Calculated properties

compound & space group & case & method & remark & result \\
\hline
orthorhombic Ti6Co5 & Cmmm & H(i) (q = 0), 33-site supercell, μ_Ti at the Ti-rich limit & SevenNet-0 (machine-learned potential) & - & defect formation energy -0.28 eV \\
tetragonal Y2Pt3ZnGa4 & P-4m2 & V(Ga) (q = 0) (site 3 of 3), 30-atom supercell & DFT-r2SCAN & - & average DOS within approximately ±0.4 eV of the Fermi level 0.476 states/eV per atom \\
trigonal ordered Sn0.8Ge0.2S0.8Se1.2 & P3m1 & Se(Sn) (q = 0) (site 2 of 4), 45-atom simulation cell, with respect to the elemental phases & BLYP+D3(BJ) & doubtful: it includes the strain energy of another functional's geometry & defect formation energy 1.48 eV \\
Zr2Co12P7 & P-6 & Nb substituting for Zr (18-fold site), 1 in 4 & PBEsol+DMFT & - & largest paramagnetic-state d-shell local moment at long times 0.448 Bohr magnetons; highest instantaneous on-site magnetic moment of the d electrons 1.749 Bohr magnetons \\